When Ru-for-Al substitution at the Σ5 (310)[001] symmetric tilt grain boundary in IrAl of CsCl type (substituting on the most open Al site, one solute atom per 0.85 nm²) is calculated with r²SCAN (remark: not checked against measurements), the segregation energy relative to a substitutional site in bulk IrAl (negative = favorable segregation) is -1.62 eV.